Simulation summary

[OFR2] cubic SnAl₃V₁₂ (Fm3̄) (remark: doubtful: it includes the strain energy of another functional's geometry): energy of mixing from V3Sn and V3Al in the Pm-3n structure = 3.063 meV/atom